Computed values

With ωB97X-D3(BJ), we obtain for gaseous Si(NH2)⁺ (singlet, cation of: amidosilicon) a zero-point energy of 0.672 eV. With ωB97X-D3(BJ), we obtain for gaseous Pd(CO)⁻ (doublet, anion of: carbonylpalladium) a zero-point energy of 0.177 eV. With ωB97X-D3(BJ), we obtain for gaseous FeH2(CO)⁻ (quartet, anion of: carbonyldihydridoiron) a zero-point energy of 0.434 eV, a min. harmonic vib. freq. of 180 cm^-1 and a highest harmonic frequency of 1949 cm^-1. With ωB97X-D3(BJ), we obtain for gaseous GaCl2(OCH2CF3)⁺ (doublet, cation of: dichloro(2,2,2-trifluoroethoxo)gallium) a zero-point energy of 1.305 eV. With ωB97X-D3(BJ), we obtain for gaseous Hf(MeCp)2(OMe)⁻ (singlet, anion of: methoxobis(methylcyclopentadienyl)hafnium) (remark: more diffuse functions might bind the anion more) a zero-point energy of 7.145 eV. With ωB97X-D3(BJ), we obtain for gaseous PBr3⁻ (doublet, anion of: phosphorus tribromide) a zero-point energy of 0.064 eV. Calculations on gaseous MoOF3⁺ (singlet, cation of: trifluorooxomolybdenum) with ωB97X-D3(BJ) yield a zero-point energy of 0.307 eV, a min. harmonic vib. freq. of 194 cm^-1 and a highest harmonic frequency of 1200 cm^-1. Calculations on gaseous IrCl3Br⁺ (singlet, cation of: bromotrichloroiridium) with ωB97X-D3(BJ) yield a zero-point energy of 0.129 eV, a min. harmonic vib. freq. of 64 cm^-1 and a highest harmonic frequency of 465 cm^-1. With ωB97X-D3(BJ), we obtain for gaseous Mo(OH)4⁻ (quartet, anion of: tetrahydroxomolybdenum) (remark: a ground state's spin is unsure) a zero-point energy of 1.423 eV. Calculations on gaseous NbH3 (name: niobium trihydride) with ωB97X-D3(BJ) (remark: a structure keeps a stray imaginary mode) yield a zero-point energy of 0.416 eV. Calculations on gaseous Mo(CO)5(PH3)⁺ (doublet, cation of: pentacarbonyl(phosphine)molybdenum) with ωB97X-D3(BJ) yield a zero-point energy of 1.871 eV. With ωB97X-D3(BJ), we obtain for gaseous B(vinyl)⁻ (doublet, anion of: vinylboron) a zero-point energy of 1.079 eV, a min. harmonic vib. freq. of 278 cm^-1 and a highest harmonic frequency of 3202 cm^-1. With ωB97X-D3(BJ), we obtain for gaseous RhS (name: rhodium monosulfide) a zero-point energy of 0.032 eV and a harmonic vibrational frequency of 524 cm^-1. Calculations on gaseous IrMeCl2⁺ (quartet, cation of: dichloro(methyl)iridium) with ωB97X-D3(BJ) (remark: a ground state's spin is unsure) yield a zero-point energy of 1.056 eV, a min. harmonic vib. freq. of 60 cm^-1 and a highest harmonic frequency of 3224 cm^-1. With ωB97X-D3(BJ), we obtain for gaseous HNEtMe (name: ethylmethylamine) a zero-point energy of 3.311 eV. Calculations on gaseous GaH2(NiPr2)⁻ (doublet, anion of: (diisopropylamido)dihydridogallium) with ωB97X-D3(BJ) (remark: the ion is at best metastable) yield a zero-point energy of 5.618 eV. With ωB97X-D3(BJ), we obtain for gaseous Si(allyl)Cl3⁻ (doublet, anion of: (allyl)trichlorosilane) a zero-point energy of 2.046 eV. With ωB97X-D3(BJ), we obtain for gaseous Mo(CF3)F5⁻ (doublet, anion of: pentafluoro(trifluoromethyl)molybdenum) a zero-point energy of 0.660 eV. With ωB97X-D3(BJ), we obtain for gaseous AlMe2(OtBu) (name: (tert-butoxo)dimethylaluminium) a zero-point energy of 5.398 eV. Calculations on gaseous Mo(PMe3)2⁺ (sextet, cation of: bis(trimethylphosphine)molybdenum) with ωB97X-D3(BJ) yield a zero-point energy of 6.276 eV. Calculations on gaseous Fe(OH) (name: hydroxoiron) with ωB97X-D3(BJ) (remark: a ground state's spin is unsure) yield a zero-point energy of 0.311 eV. With ωB97X-D3(BJ), we obtain for gaseous SiCl3(acac) (name: (acetylacetonato)trichlorosilane) a zero-point energy of 3.281 eV. With ωB97X-D3(BJ), we obtain for gaseous AlBr3(PMe3)⁻ (doublet, anion of: tribromo(trimethylphosphine)aluminium) a zero-point energy of 3.220 eV. With ωB97X-D3(BJ), we obtain for gaseous BH2(AsH3) (name: (arsine)dihydridoboron) (remark: the neutral has a lower form) a zero-point energy of 1.184 eV, a min. harmonic vib. freq. of 149 cm^-1 and a highest harmonic frequency of 2734 cm^-1. Calculations on gaseous Si(NEtMe)(OMe)2⁻ (singlet, anion of: (ethylmethylamido)dimethoxosilicon) with ωB97X-D3(BJ) yield a zero-point energy of 5.292 eV. With ωB97X-D3(BJ), we obtain for gaseous CCl2⁺ (doublet, cation of: dichloromethylene) a zero-point energy of 0.148 eV. Calculations on gaseous AlCl2(NMe3)⁻ (singlet, anion of: dichloro(trimethylamine)aluminium) with ωB97X-D3(BJ) yield a zero-point energy of 3.405 eV. Calculations on gaseous GeMe3(OMe) (name: methoxytrimethylgermane) with ωB97X-D3(BJ) yield a zero-point energy of 4.145 eV. Calculations on gaseous BaCl⁻ (singlet, anion of: barium monochloride) with ωB97X-D3(BJ) yield a zero-point energy of 0.016 eV and a harmonic vibrational frequency of 261 cm^-1. With ωB97X-D3(BJ), we obtain for gaseous Ir(PF3)4 (name: tetrakis(trifluorophosphine)iridium) a zero-point energy of 1.184 eV. With ωB97X-D3(BJ), we obtain for gaseous Mo(C4H6)(CO)4 (name: (butadiene)tetracarbonylmolybdenum) a zero-point energy of 3.343 eV. With ωB97X-D3(BJ), we obtain for gaseous Ga(SiH3)3 (name: tris(silyl)gallium) a zero-point energy of 2.019 eV.